Calculated properties

r²SCAN+rVV10 gives a substitutional Au impurity at the Ni site (Au(Ni)) (site 2 of 3) in CoNi3Cu2Al6 (space group P4mm) (x_Au = 8.33%) a D(E) averaged from about 0.4 eV below to about 0.4 eV above E_F of 0.291 states/eV per atom, a spin polarization near E_F of 2.05 %, a net magnetic moment of the simulation cell (spin only) of 2.99 μB and a largest local spin magnetic moment μ_spin of 0.794 μB.